First-principles data

## Pd$_{5}$PtGe$_{3}$ in #38
DFT (r2SCAN) results
bulk modulus: 174 GPa

## BaSr2Te3 in C2/c
MACE-MPA-0 (machine-learned potential) results
bulk modulus: 32 GPa

## Fr$_{2}$Ni$_{3}$Te$_{4}$ in #69
PET-MAD-S 1.6 (machine-learned potential) results
bulk modulus: 17 GPa

## Nb$_{4}$WAl in #12
PET-OMat-S (machine-learned potential) results
bulk modulus: 166 GPa

## Ba2As5P in Cm
hybrid DFT (HSE06) results
bulk modulus: 39 GPa

## Mg$_{4}$ScSe$_{5}$ in #139
PET-OMat-S (machine-learned potential) results
bulk modulus: 63 GPa

## Hf$_{3}$Sc$_{3}$Au$_{8}$ in #38
PET-OMAD-S (machine-learned potential) results
bulk modulus: 127 GPa

## Sc5CN4 in I4/m
DFT (PBEsol) results
bulk modulus: 201 GPa

## Ni5Au in Cmmm
SevenNet-0 (machine-learned potential) results
bulk modulus: 204 GPa

## Y$_{3}$Cu$_{2}$Zn$_{4}$ in #12
DFT (PBEsol) results
bulk modulus: 73 GPa

## BaCuO$_{4}$ in #2
DFT (PBEsol) results
bulk modulus: 54 GPa

## YPdSn in P-62m
hybrid DFT (HSE06) results
bulk modulus: 101 GPa

## TiRu$_{3}$Al$_{2}$ in #164
DFT (PBEsol) results
bulk modulus: 226 GPa

## ordered W$_{0.2}$Mo$_{0.8}$S$_{2}$ in #8
rVV10 results
bulk modulus: 58 GPa

## Ga$_{3}$Al$_{3}$SbP$_{2}$As$_{3}$ in #8
DFT (PBEsol) results
bulk modulus: 72 GPa

## Na$_{2}$GaBO$_{4}$ in #82
MACE-MPA-0 (machine-learned potential) results
bulk modulus: 93 GPa